| Crystal | Space group | System | Functional | Remark | Surface energy [J/m²] |
|---|---|---|---|---|---|
| La2Au(001) slab | Pnma | d_slab = 4.7 Å | r2SCAN+SOC | doubtful: it includes the strain energy of another functional's geometry | 0.74 |